Q: What does HISS give for Ge on Al's site next to a vacancy of N in wurtzite AlN (P63mc) (net spin 0 μB at charge 0 and 1 μB at charge -1, in a metastable form at charge 0) (remark: one charge is never the lowest (negative U); such values missed their lab check)?
A: The emission width at 0 K (hole capture at charge -1) is 0.55 eV.

Task: estimate the PBEsol result for polar orthorhombic (Pca21) HfO$_2$ with Ca on 6.25% of the cation sites and compensating vacancies on 3.12% of the O sites ((001) layer under equibiaxial strain of -2%, one Hf$_{30}$Ca$_2$O$_{62}$ special quasi-random cell, domain-wall-free polarization reversal through the tetragonal phase) (remark: the same calculation in r2SCAN+rVV10 missed its lab check; real films switch at far lower fields).
Answer: intrinsic coercive field from the path's steepest slope (forward) 11.2 MV/cm and intrinsic coercive field from the path's steepest slope (backward) 4.1 MV/cm

Task: estimate the result of a mean-field microkinetic model on r2SCAN+rVV10//rev-vdW-DF2 (worse than guessing on published processes) for thermal ALD of PtSi on Si-terminated PtSi(011) (axes b < a < c) from Pt(CH3)2(cod), then SiH3CH3 (doses: 10 Pa for 2 s then 100 Pa for 10 s, with 5 s purges, cod: 1,5-cyclooctadiene) (remark: this model missed its lab check; growth from the precursor alone may be false; the model has no sink for the precursor's carbon, so any that stays limits growth; saturation is unsure, as dense layers rebuild the surface; no growth of PtSi; that may be false, as this functional puts deposition too far uphill).
Answer: net Pt growth per cycle (200 °C) 0.0083 atoms/nm² and net Si growth per cycle (200 °C) 0.00 atoms/nm²

Q: What does LDA give for V-doped anatase TiO$_2$ (4 V on Ti sites and 1 Ti vacancy per 16 formula units) (lowest-energy configuration found, zero stress, space group C2, axes of the ideal anatase cell with a ≤ b) (remark: the same calculation in r2SCAN+rVV10 missed its lab check; the cell is polar, so this may be a frozen ferroelectric's response)?
A: The soft-mode frequency along a is 51 cm-1, the soft-mode frequency along b is 51 cm-1, the soft-mode frequency along c is 350 cm-1, the soft-mode share of the ionic permittivity along a is 0.22, the soft-mode share of the ionic permittivity along b is 0.22 and the soft-mode share of the ionic permittivity along c is 0.65.

Q: What does HSE06 give for substitutional zinc (Zn_Si) near the interface in an amorphous SiO$_2$-on-InGaZnO$_4$ stack, both layers amorphous (distance to interface 1 = 1.1 Å, in a-SiO$_2$, O coordination number 4) (remark: one site in one model; involves a charge at which the stack's own anions bond to each other; not converged with the cell's size; this method missed its lab check; includes rebonding)?
A: The mass-weighted displacement ΔQ between the charge states (+2/+1) is 11.8 amu^½ Å.

Q: What does PBEsol ΔSCF on r2SCAN geometries give for Ge$_{\mathrm{La}}$-Ge$_{\mathrm{La}}$ in hexagonal lanthanum sesquioxide (charge 0, atom: Ge with 3 O at 1.91 to 2.07 Å, part of the defect) (remark: such values missed their lab check)?
A: The core-level Ge 2p binding-energy shift (relative to Ge on La's site at charge +1) is -1.17 eV.

Task: estimate the ωB97X-D3(BJ) result for gaseous Cu(thd)2 (name: bis(2,2,6,6-tetramethyl-3,5-heptanedionato)copper).
Answer: Hirshfeld charge on the Cu atom 0.65 e, Hirshfeld charge on each 2,2,6,6-tetramethyl-3,5-heptanedionato ligand -0.32 e, Hirshfeld spin population on the Cu atom 0.70 and Hirshfeld spin population on each 2,2,6,6-tetramethyl-3,5-heptanedionato ligand 0.15

Q: What does PBEsol ΔSCF on r2SCAN+rVV10 geometries give for a surface Ga atom (bonded to 3 N, and to O of the adsorbate; level with the adsorbate-free surface's top heavy atom) beside intact adsorbed acetylacetone (enol) on bare GaN (10$\bar{1}$0) substrate (surface coverage 1.01 nm⁻²) (remark: its lab check passed, but had no case like this; at best metastable, as a reacted form is lower)?
A: The core-level Ga 2p3/2 binding-energy shift (relative to the substrate's own line) is 0.27 eV.

Q: What does optB88-vdW//rev-vdW-DF2 give for the surface reaction SiH$_2$I$_2$(ad) → SiHI$_2$(ad) + H(ad) on the Si termination of C54-TiSi$_2$(111) in the presence of 5.9 preadsorbed I atoms per nm² (slab area 1.36 × 10⁻¹⁴ cm² per cell) (remark: the same calculation in rev-vdW-DF2 missed its lab check on clean surfaces' barriers; the surface itself rearranges; the layer rearranges into a higher form than its reference, and a lower one may exist; the layer has a lower arrangement that the search missed; only an estimate, as no saddle converged)?
A: The reverse activation barrier from the separately adsorbed products is 1.30 eV.

Task: estimate the LAK with a full core hole on r2SCAN geometries result for an O atom (neighbours In at 2.05 Å (which has 5 O), In at 2.06 Å (5 O), In at 2.14 Å (5 O)) in amorphous In-Zn oxide (In:Zn = 5:1) (defect-free, quenched sample 2, 1 eV broadening, energy scale calibrated to ZnO's measured peak) (remark: not checked against measurements; a learned potential made the glass).
Answer: peak cross-section of the O K-edge absorption (1st of 4 peaks) 0.89 Mb, peak cross-section of the O K-edge absorption (2nd of 4 peaks) 0.65 Mb, peak cross-section of the O K-edge absorption (3rd of 4 peaks) 0.52 Mb and peak cross-section of the O K-edge absorption (4th of 4 peaks) 0.37 Mb

Task: estimate the LAK on r2SCAN geometries result for an O atom (bonded to 1 In and 3 Zn; 3.52 Å from the defect) at an O vacancy (charge +2; the missing O was bonded to 1 In and 3 Zn; nearest metals Zn at 2.0 Å, Zn at 2.1 Å, Zn at 2.5 Å, In at 2.8 Å and In at 2.9 Å) in amorphous In-Zn-O with In:Zn = 1:2 (remark: such values missed their lab check; a learned potential made the glass; includes a lasting rearrangement of the glass).
Answer: quadrupole coupling C_Q of ¹⁷O -1.65 MHz

Task: estimate the RPBE//rev-vdW-DF2 result for the dissociation of adsorbed H$_2$ into 2 H adatoms on Mo(321) with C$_6$H$_6$ preadsorbed at 1.8 nm⁻² (slab area 1.67 × 10⁻¹⁴ cm² per cell) (remark: the clean surface's cell may differ in width).
Answer: energy of the transition state less that on the clean surface, both relative to the gas 0.23 eV

Task: estimate the r2SCAN ΔSCF result for La$_{\mathrm{Zr}}$-Hf$_{\mathrm{Zr}}$ in m-zirconium(IV) oxide (charge -1, atom: Hf with 7 O at 2.06 to 2.21 Å, part of the defect) (remark: such values missed their lab check, which had only other elements; the frozen core may make Hf's shifts 10 to 20% too large).
Answer: core-level Hf 4f binding-energy shift (relative to Hf on Zr's site at charge 0) -0.18 eV, initial-state part of the Hf 4f shift (relative to Hf on Zr's site at charge 0) -0.18 eV and final-state (screening) part of the Hf 4f shift (relative to Hf on Zr's site at charge 0) 0.00 eV

Task: estimate the harmonic transition-state theory on RPBE//rev-vdW-DF2 result for Si$_3$H$_8$* → SiH$_3$SiH$_2$SiH$_2$* + H* on Br-precovered, Si-terminated Mo$_3$Si(110) (7.4 Br/nm²) (slab area 1.35 × 10⁻¹⁴ cm² per cell) (remark: the layer rearranges into a higher form than its reference, and a lower one may exist; only an estimate, as no saddle converged).
Answer: log10 of the backward rate constant in s⁻¹ (300 °C, per site at unit coverages) 4.2 and log10 of the reaction probability per collision from the gas (300 °C, if the layer doesn't block it) -25.9

Q: What does HSE06 give for H$_{\mathrm{i}}$-Sn$_{\mathrm{Ge}}$ in germanium (at the measured lattice, charge 0, spin 1/2, about C3v symmetry, nucleus: Ge with 4 Ge at 2.45 to 2.46 Å, 9.14 Å from the atom with the most spin, mean of 3 alike) (remark: this charge is never the stable one; sensitive to the k-mesh; the isotropic part lacks core polarization)?
A: The principal ⁷³Ge hyperfine value (smallest in size) is -2.75 MHz, the principal ⁷³Ge hyperfine value (middle in size) is -2.80 MHz and the principal ⁷³Ge hyperfine value (largest in size) is -4.03 MHz.

Task: estimate the HSE06 ΔSCF on r2SCAN+rVV10 geometries result for a Mo atom (in F5Mo; bonded to 5 F, and to O of the surface) of reacted MoF6 (split into F5MoO (with O from the slab, on In) and F (on In)) on In$_2$O$_3$(111) (bixbyite, hydroxylated, bridging OH: 3.4 nm⁻²) (surface coverage 0.56 nm⁻²) (remark: its lab check passed, but had no case like this; its calibration, in a metal, may not carry over; other products may be lower; less sure, as electrons probably drifted into a level that the hole pulls down; functionals disagree widely; less sure for a transition metal in a compound).
Answer: core-level Mo 3d5/2 binding energy (from the vacuum level of the adsorbate-free surface, calibrated to one measured line) 239.10 eV